Q: What does PBEsol on r2SCAN+rVV10 geometries give for an unsupported 3-cation-layer HfO2 (112) slab cleaved from the tetragonal P42/nmc phase (orientation given in the axes of a 3.6 × 3.6 × 5.2 Å cell, both faces clean, constrained to its original symmetry) (remark: not checked against measurements)?
A: The energy of the parent bulk crystal relative to the bulk monoclinic (P21/c) phase is 134.8 meV per cation.